Calculated properties

Al2AsSb [P-4m2], -2.4% uniaxial strain along [001] by PBEsol → mean strain normal to the load axis 0.828 %
InAl2P2Sb [I-4m2] by HSE06@PBE → calculated bandgap 1.64 eV